Computed values

MoW5Nb (Fmm2), biaxial ε∥ = -2%, (010) plane
functional: PBEsol
density of states within about 0.2 eV of the Fermi level: 0.430 states/eV per atom
energy relative to the unstrained cell: 22.09 meV/atom
mean in-plane stress, positive in tension: -11.50 GPa

Zn2Ni4Y2La (C2/m)
functional: PBEsol
density of states within about 0.2 eV of the Fermi level: 0.708 states/eV per atom

AlNiLa (C2/m)
functional: HISS+SOC
density of states within about 0.2 eV of the Fermi level: 0.358 states/eV per atom

WHfS2Se2 (P3m1)
functional: LAK
density of states within about 0.2 eV of the Fermi level: 0.262 states/eV per atom

IrFe4Ti (F-43m), FM configuration
functional: WC
density of states within about 0.2 eV of the Fermi level: 1.243 states/eV per atom
spin polarisation near the Fermi level: -5.80 %
largest spin moment on one atom: 1.627 μB

Ba2IrPtS6 (Fm-3m)
functional: PBEsol
remark: doubtful
density of states within about 0.2 eV of the Fermi level: 1.261 states/eV per atom

SnPSe2 (P21/m)
functional: PBEsol
density of states within about 0.2 eV of the Fermi level: 0.333 states/eV per atom

Cu3ZrS4 (P-43m)
functional: LDA (VWN)
density of states within about 0.2 eV of the Fermi level: 1.026 states/eV per atom

Cu3Ag (Pmmn)
functional: r2SCAN
density of states within about 0.2 eV of the Fermi level: 0.285 states/eV per atom

Ag2CaGe2 (I4/mmm), biaxial ε∥ = +4.5%, (001) plane
functional: WC
density of states within about 0.2 eV of the Fermi level: 0.314 states/eV per atom

SnIrSe4 (P2/m)
functional: HSE06+D3(BJ)
density of states within about 0.2 eV of the Fermi level: 0.254 states/eV per atom

LaNi4Si (Cmmm)
functional: r2SCAN
density of states within about 0.2 eV of the Fermi level: 0.586 states/eV per atom

AlCuPt2 (P2/m), uniaxially strained by +1% along [001]
functional: r2SCAN
density of states within about 0.2 eV of the Fermi level: 0.456 states/eV per atom
mean Fermi velocity: 5.453 10⁵ m/s
energy relative to the unstrained cell: 0.484 meV/atom
uniaxial stress, positive in tension: 1.317 GPa

WY2 (I4/mmm)
functional: AM05
density of states within about 0.2 eV of the Fermi level: 1.420 states/eV per atom
mean Fermi velocity: 3.465 10⁵ m/s

PbCuCe (P6_3/mmc)
functional: PBEsol
density of states within about 0.2 eV of the Fermi level: 2.752 states/eV per atom
spin polarisation near the Fermi level: 83.84 %
largest spin moment on one atom: 0.774 μB

Zn2Ni2Co2ZrHf (P-4m2)
functional: r2SCAN
density of states within about 0.2 eV of the Fermi level: 0.722 states/eV per atom

Pt7Al (Fm-3m), on the lattice of Hg7Al
functional: WC
density of states within about 0.2 eV of the Fermi level: 2.222 states/eV per atom

Ni2RuCdC (P4/mmm), uniaxially strained by +3% along [100]
functional: HSE06
density of states within about 0.2 eV of the Fermi level: 0.115 states/eV per atom
energy relative to the unstrained cell: 7.871 meV/atom
uniaxial stress, positive in tension: 6.900 GPa

Nb2MnSe6 (C2/m)
functional: rVV10
remark: not the ground state
density of states within about 0.2 eV of the Fermi level: 0.347 states/eV per atom
spin polarisation near the Fermi level: -26.87 %
largest spin moment on one atom: 3.032 μB

ReSnS4 (P2/m), lattice parameters set to SnReSe4 values
functional: LDA
density of states within about 0.2 eV of the Fermi level: 0.774 states/eV per atom
spin polarisation near the Fermi level: 18.59 %
largest spin moment on one atom: 0.566 μB

La4PtNi2Pd (Pmm2)
functional: r2SCAN+rVV10
density of states within about 0.2 eV of the Fermi level: 0.761 states/eV per atom

In5Cu2Ag (Cm), biaxial ε∥ = -1.6%, (001) plane
functional: HSE12
remark: doubtful: the k-mesh, or the interpolation on it, may be too coarse
density of states within about 0.2 eV of the Fermi level: 0.268 states/eV per atom

Cs4PtO4 (C2/m), -1.5% biaxial strain in the (001) plane
functional: OFR2
density of states within about 0.2 eV of the Fermi level: 1.275 states/eV per atom

ZnRh4Zr2Sc (R-3m), biaxial ε∥ = +3%, (11-20) plane
functional: rMS-RPBEl
density of states within about 0.2 eV of the Fermi level: 0.514 states/eV per atom

Co4Rh2WMo (Amm2)
functional: mBEEF
density of states within about 0.2 eV of the Fermi level: 0.583 states/eV per atom
spin polarisation near the Fermi level: 16.54 %
largest spin moment on one atom: 1.135 μB

LaSiBi2 (P4/mmm)
functional: r2SCAN
remark: doubtful
density of states within about 0.2 eV of the Fermi level: 0.627 states/eV per atom
mean Fermi velocity: 6.925 10⁵ m/s

cubic MoBaO3
functional: PBEsol+U
density of states within about 0.2 eV of the Fermi level: 0.366 states/eV per atom
shear modulus (Hill average): 96.13 GPa
Young's modulus (Hill average): 248.2 GPa
elastic constant C11: 341.9 GPa
elastic constant C12: 126.3 GPa
elastic constant C44: 89.05 GPa
expt.: shear modulus = 94 GPa (cubic perovskite)

PtBaAs2 (Cmcm)
functional: AM05
density of states within about 0.2 eV of the Fermi level: 0.346 states/eV per atom

RhYC (P4_2/mmc), lattice parameters set to YCoC values
functional: r2SCAN+rVV10
density of states within about 0.2 eV of the Fermi level: 0.442 states/eV per atom

Al3PtNi2 (P3m1), biaxial ε∥ = -0.5%, (10-10) plane
functional: PBEsol
density of states within about 0.2 eV of the Fermi level: 0.496 states/eV per atom
energy relative to the unstrained cell: 0.528 meV/atom
mean in-plane stress, positive in tension: -1.269 GPa

CoCuLuP2 (I-4m2), lattice parameters set to LaCuCoP2 values
functional: HSE06
density of states within about 0.2 eV of the Fermi level: 0.228 states/eV per atom

Sc6O (P-31m)
functional: MS2
density of states within about 0.2 eV of the Fermi level: 1.449 states/eV per atom